CrMnSi₄ (space group P6₂22), double counting: fixed, bands: r2scan, kelvin: 600 | r2SCAN+DMFT at 600 K with a fixed double counting, paramagnetic, with an assumed rate for phonons | DMFT-calculated specific electrical resistance at 600 K 390 μΩ·cm
Mn₃Pt (space group P6₃/mmc) | r2SCAN+DMFT at 600 K with a fixed double counting, paramagnetic, with an assumed rate for phonons | DMFT-calculated specific electrical resistance at 600 K 137 μΩ·cm
Fe₇Si₆ (space group R-3), double counting: fixed, bands: r2scan, kelvin: 600 | r2SCAN+DMFT at 600 K with a fixed double counting, paramagnetic, with an assumed rate for phonons | DMFT-calculated specific electrical resistance at 600 K 522 μΩ·cm | DFT+DMFT thermopower S(600 K) -25 μV K⁻¹
Fe₁₀Co₃Si₁₁ (space group P3), double counting: fixed, bands: r2scan, kelvin: 600 | r2SCAN+DMFT at 600 K with a fixed double counting, paramagnetic, with an assumed rate for phonons | DMFT-calculated specific electrical resistance at 600 K 310 μΩ·cm | paramagnetic-state thermoelectric power at 600 K from dynamical mean-field theory 5 μV K⁻¹
Co₃Pt (space group Pm-3m), double counting: fixed, bands: r2scan, kelvin: 600 | r2SCAN+DMFT at 600 K with a fixed double counting, paramagnetic, with an assumed rate for phonons | DMFT-calculated specific electrical resistance at 600 K 24 μΩ·cm
Ta₇Fe₁₇Ga₈ (space group I4mm), double counting: fixed, bands: r2scan, kelvin: 600 | r2SCAN+DMFT at 600 K with a fixed double counting, paramagnetic, with an assumed rate for phonons | DMFT-calculated specific electrical resistance at 600 K 803 μΩ·cm
DyMnNi4 (space group F-43m), double counting: fixed, bands: r2scan, kelvin: 600 | r2SCAN+DMFT at 600 K with a fixed double counting, paramagnetic, with an assumed rate for phonons (remark: with mostly assumed scattering) | DMFT-calculated specific electrical resistance at 600 K 75 μΩ·cm | DFT+DMFT thermopower S(600 K) 21 μV K⁻¹
FeCo₂B₃ (space group Cmcm), double counting: fixed, bands: r2scan, kelvin: 600 | r2SCAN+DMFT at 600 K with a fixed double counting, paramagnetic, with an assumed rate for phonons (remark: with mostly assumed scattering) | DMFT-calculated specific electrical resistance at 600 K 84 μΩ·cm
Ti₂Fe₇Al₂Si (space group Immm), double counting: fixed, bands: r2scan, kelvin: 600 | r2SCAN+DMFT at 600 K with a fixed double counting, paramagnetic, with an assumed rate for phonons (remark: with mostly assumed scattering) | DMFT-calculated specific electrical resistance at 600 K 1311 μΩ·cm | DFT+DMFT thermopower S(600 K) 35 μV K⁻¹
Mn3Al2Si4 (space group I4/mmm), double counting: fixed, bands: r2scan, kelvin: 600 | r2SCAN+DMFT at 600 K with a fixed double counting, paramagnetic, with an assumed rate for phonons | DMFT-calculated specific electrical resistance at 600 K 442 μΩ·cm
Ta₆Co₁₆Si₇ (space group Fm-3m), double counting: fixed, bands: r2scan, kelvin: 600 | r2SCAN+DMFT at 600 K with a fixed double counting, paramagnetic, with an assumed rate for phonons (remark: with mostly assumed scattering) | DMFT-calculated specific electrical resistance at 600 K 201 μΩ·cm | DFT+DMFT thermopower S(600 K) -5 μV K⁻¹
CrB-type YCo, double counting: fixed, bands: r2scan, kelvin: 600 | r2SCAN+DMFT at 600 K with a fixed double counting, paramagnetic, with an assumed rate for phonons (remark: with mostly assumed scattering) | DMFT-calculated specific electrical resistance at 600 K 111 μΩ·cm | DFT+DMFT thermopower S(600 K) -12 μV K⁻¹
Mo₂MnFeB₃ (space group Cmcm), double counting: fixed, bands: r2scan, kelvin: 600 | r2SCAN+DMFT at 600 K with a fixed double counting, paramagnetic, with an assumed rate for phonons (remark: with mostly assumed scattering) | DMFT-calculated specific electrical resistance at 600 K 63 μΩ·cm
KBa2CrNbReO9 (space group P63mc) | r2SCAN+DMFT at 600 K, paramagnetic, with an assumed rate for phonons (remark: with mostly assumed scattering) | DMFT-calculated specific electrical resistance at 600 K 381 μΩ·cm | DFT+DMFT thermopower S(600 K) -26 μV K⁻¹
Ti₆Fe₇ (space group R-3), double counting: fixed, bands: r2scan, kelvin: 600 | r2SCAN+DMFT at 600 K with a fixed double counting, paramagnetic, with an assumed rate for phonons (remark: with mostly assumed scattering) | DMFT-calculated specific electrical resistance at 600 K 111 μΩ·cm | DFT+DMFT thermopower S(600 K) 16 μV K⁻¹
K₃BaMn₆Ga₂As₈ (space group P-3m1), double counting: fixed, bands: r2scan, kelvin: 600 | r2SCAN+DMFT at 600 K with a fixed double counting, paramagnetic, with an assumed rate for phonons | DMFT-calculated specific electrical resistance at 600 K 1281 μΩ·cm | paramagnetic-state thermoelectric power at 600 K from dynamical mean-field theory 65 μV K⁻¹
Fe2MnSi (space group Fm-3m), double counting: fixed, bands: r2scan, kelvin: 600 | r2SCAN+DMFT at 600 K with a fixed double counting, paramagnetic, with an assumed rate for phonons | DMFT-calculated specific electrical resistance at 600 K 193 μΩ·cm | paramagnetic-state thermoelectric power at 600 K from dynamical mean-field theory -29 μV K⁻¹
CoPt₂ (space group Immm), double counting: fixed, bands: r2scan, kelvin: 600 | r2SCAN+DMFT at 600 K with a fixed double counting, paramagnetic, with an assumed rate for phonons | DMFT-calculated specific electrical resistance at 600 K 29 μΩ·cm
L10 CoPt, double counting: fixed, bands: r2scan, kelvin: 600 | r2SCAN+DMFT at 600 K with a fixed double counting, paramagnetic, with an assumed rate for phonons | DMFT-calculated specific electrical resistance at 600 K 31 μΩ·cm
MnCd₂ (space group Immm), double counting: fixed, bands: r2scan, kelvin: 600 | r2SCAN+DMFT at 600 K with a fixed double counting, paramagnetic, with an assumed rate for phonons | DMFT-calculated specific electrical resistance at 600 K 102 μΩ·cm | DFT+DMFT thermopower S(600 K) 24 μV K⁻¹
CoTe (space group P4/nmm), double counting: fixed, bands: r2scan, kelvin: 600 | r2SCAN+DMFT at 600 K with a fixed double counting, paramagnetic, with an assumed rate for phonons (remark: with mostly assumed scattering) | DMFT-calculated specific electrical resistance at 600 K 73 μΩ·cm
LaCu₃O₄ (space group Pm-3n), double counting: following, bands: r2scan, kelvin: 600 | r2SCAN+DMFT at 600 K, paramagnetic, with an assumed rate for phonons (remark: with mostly assumed scattering) | DMFT-calculated specific electrical resistance at 600 K 133 μΩ·cm | DFT+DMFT thermopower S(600 K) 2 μV K⁻¹
Mg₂Fe₃GeSi₂N₈ (space group P-4), double counting: fixed, bands: r2scan, kelvin: 600 | r2SCAN+DMFT at 600 K with a fixed double counting, paramagnetic, with an assumed rate for phonons | DMFT-calculated specific electrical resistance at 600 K 6860 μΩ·cm
Ba₇Ru₈O₂₄ (space group Pm-3m), double counting: following, bands: r2scan, kelvin: 600 | r2SCAN+DMFT at 600 K, paramagnetic, with an assumed rate for phonons | DMFT-calculated specific electrical resistance at 600 K 189 μΩ·cm
Co₈Ir (space group I4/mmm) | r2SCAN+DMFT at 600 K with a fixed double counting, paramagnetic, with an assumed rate for phonons (remark: with mostly assumed scattering) | DMFT-calculated specific electrical resistance at 600 K 27 μΩ·cm
Mo₂MnB₂ (space group P4/mbm), double counting: fixed, bands: r2scan, kelvin: 600 | r2SCAN+DMFT at 600 K with a fixed double counting, paramagnetic, with an assumed rate for phonons | DMFT-calculated specific electrical resistance at 600 K 87 μΩ·cm | paramagnetic-state thermoelectric power at 600 K from dynamical mean-field theory -4 μV K⁻¹
RuVO4 (space group P21/c), double counting: following, bands: r2scan, kelvin: 600 | r2SCAN+DMFT at 600 K, paramagnetic, with an assumed rate for phonons (remark: with mostly assumed scattering) | DMFT-calculated specific electrical resistance at 600 K 332 μΩ·cm | DFT+DMFT thermopower S(600 K) 19 μV K⁻¹
Cu₃RuO₆ (space group R-3) | r2SCAN+DMFT at 600 K, paramagnetic, with an assumed rate for phonons | DMFT-calculated specific electrical resistance at 600 K 326 μΩ·cm | DFT+DMFT thermopower S(600 K) -23 μV K⁻¹
MnFeAl₂ (space group I4/mmm), double counting: fixed, bands: r2scan, kelvin: 600 | r2SCAN+DMFT at 600 K with a fixed double counting, paramagnetic, with an assumed rate for phonons | DMFT-calculated specific electrical resistance at 600 K 147 μΩ·cm | DFT+DMFT thermopower S(600 K) -12 μV K⁻¹
Ta₄Co₂₅ (space group I-43m) | r2SCAN+DMFT at 600 K with a fixed double counting, paramagnetic, with an assumed rate for phonons | DMFT-calculated specific electrical resistance at 600 K 85 μΩ·cm
Ru₇IrO₁₆ (space group Immm) | r2SCAN+DMFT at 600 K, paramagnetic, with an assumed rate for phonons (remark: with mostly assumed scattering) | DMFT-calculated specific electrical resistance at 600 K 70 μΩ·cm | DFT+DMFT thermopower S(600 K) -5 μV K⁻¹
BaMn₃ (space group P6₃/mmc), double counting: fixed, bands: r2scan, kelvin: 600 | r2SCAN+DMFT at 600 K with a fixed double counting, paramagnetic, with an assumed rate for phonons | DMFT-calculated specific electrical resistance at 600 K 232 μΩ·cm | paramagnetic-state thermoelectric power at 600 K from dynamical mean-field theory -5 μV K⁻¹